Computed values

When an isolated sheet of 2H beta-GaSe (3 monolayers) is calculated with MS2, the electron affinity (EA) is 3.81 eV. Experimentally, GaSe (phase not stated) has an electron affinity of 3.35 eV.
When the (110) surface of AlSb in F-43m, #216 (film 13.2 angstroms in thickness) is calculated with HSE06@PBE, the electron affinity (EA) is 3.89 eV. In the lab, the (110) surface of AlSb (F-43m) shows an electron affinity of 3.65 eV (single crystal, (110) face, photoelectric threshold minus gap).